Simulation summary

- YSc2Ir9 [R-3m]: DFT (r2SCAN) ε′(633 nm) -5.6, ε2 at 633 nm 30
- monoclinic Ra2AgBr6 [P21/c, No. 14]: r2SCAN+rVV10 Ag–Br nearest-neighbor distance 2.61 Å, Ra–Br nearest-neighbor distance 3.34 Å
- trigonal Pa(SO4)2Br [P-3m1, No. 164]: DFT (r2SCAN) electron mass m* in the basal (ab) plane 21 m₀, conduction-band effective mass along c 2.0 m₀
- hexagonal Zr5RuSb3 [P63/mcm, No. 193]: DFT (r2SCAN) plasma frequency ωp 2.50 eV, rms Fermi velocity ⟨v_F²⟩^(1/2) 2.32 ×10⁵ m/s, product of electrical resistivity ρ and carrier mean free path λ 20.4 ×10⁻¹⁶ Ω m², plasma frequency along the direction where it is lowest 2.11 eV, ωp,max 3.14 eV, product of bulk resistivity and mean free path (ρ0λ) along the optimal axis 14.0 ×10⁻¹⁶ Ω m²
- monoclinic Cu5(SeO3)4Cl2 [P21/c, No. 14]: r2SCAN+U O 2p orbital occupancy per atom 5.0, mean energy of the filled oxygen 2p states measured from the valence band edge -3.08 eV
- orthorhombic ScRhAs [Pnma, No. 62]: DFT (r2SCAN) plasma frequency ωp 2.74 eV, rms Fermi velocity ⟨v_F²⟩^(1/2) 2.50 ×10⁵ m/s, product of electrical resistivity ρ and carrier mean free path λ 18.9 ×10⁻¹⁶ Ω m², plasma frequency along the direction where it is lowest 1.87 eV, ωp,max 3.15 eV, product of bulk resistivity and mean free path (ρ0λ) along the optimal axis 14.6 ×10⁻¹⁶ Ω m²
- SrRu4P3 [P4/mmm]: DFT (r2SCAN) Sr 4d partial density of states at the Fermi level per eV per Sr atom 0.27, Ru 4d partial density of states at the Fermi level per eV per Ru atom 0.97, P 3p partial density of states at the Fermi level per eV per P atom 0.18
- CaTaGe3 [P63/mmc]: DFT (r2SCAN) worst-axis ρ0λ 31.8 ×10⁻¹⁶ Ω m²